Calculated properties

Hf3ZrN4 (No. 221) | anisotropic Eliashberg theory in r2SCAN | superconducting temperature by anisotropic Eliashberg theory in r2SCAN: 13.6 K